DFT results

linear response in LDA run on CaCo2B2 (calcium cobalt boride) in I4/mmm, no. 139 finished: maximum Stoner factor = 0.61